Simulation summary

SevenNet-0 (machine-learned potential) gives Sc₃Ru₂Pt [#123] a lowest optical phonon at the zone centre (negative if imaginary) of 57.70 cm⁻¹.
PBEsol predicts that Fe₂CrCSn [#123] (+1.5% uniaxial deformation along [001]) has a lowest optical phonon at the zone centre (negative if imaginary) of 97.19 cm⁻¹.
PBEsol gives L12 CrNi3 [Pm-3m] a lowest optical phonon at the zone centre (negative if imaginary) of 218.9 cm⁻¹.
PET-OMat-S (machine-learned potential) gives Ba₂ZrPtO₆ [#225] a lowest optical phonon at the zone centre (negative if imaginary) of 109.0 cm⁻¹, a mean lattice thermal conductivity at 300 K of 6.393 W/(m K) and a mean lattice thermal conductivity at 300 K with a single isotope of each element of 6.427 W/(m K).
PBEsol gives Zr₂NbMoC₃ [#160] a lowest optical phonon at the zone centre (negative if imaginary) of 80.09 cm⁻¹, a resistivity from phonons at 300 K (in the basal plane) of 39.98 μΩ cm, a resistivity from phonons at 300 K (along c) of 158.0 μΩ cm, an electron-phonon coupling constant λ of 0.531 and an electrons' mean free path at 300 K of 3.500 nm.
PET-OMAD-S (machine-learned potential) predicts that Al₆P₂AsSb₃ [#156] (-3% equibiaxial strain in (112̄0)) has a lowest optical phonon at the zone centre (negative if imaginary) of 31.36 cm⁻¹.
HSE06 gives MgSb4O8 [P-1] (on the lattice of MgBi4O8) a lowest optical phonon at the zone centre (negative if imaginary) of -189.1 cm⁻¹.
r2SCAN gives AgBiOTe [#67] (pressurized to 1.5 GPa) a lowest optical phonon at the zone centre (negative if imaginary) of -29.57 cm⁻¹.
r2SCAN+D3(BJ) predicts that Ti₂HgCl₄ [#12] has a lowest optical phonon at the zone centre (negative if imaginary) of 11.29 cm⁻¹.
r2SCAN gives Zr2CuSn [P4/mmm] a lowest optical phonon at the zone centre (negative if imaginary) of 81.91 cm⁻¹.
PBEsol predicts that Cs₂RbInF₆ [#225] has a lowest optical phonon at the zone centre (negative if imaginary) of -62.89 cm⁻¹, a mean electronic relative permittivity of 2.292, a long-wavelength refractive index (mean over directions) of 1.514 and a birefringence (extraordinary less ordinary index) of 0.000.
PBEsol predicts that Hg₂Mg₂Se₃Te [#115] (-1.6% equibiaxial strain in (100)) has a lowest optical phonon at the zone centre (negative if imaginary) of 13.05 cm⁻¹.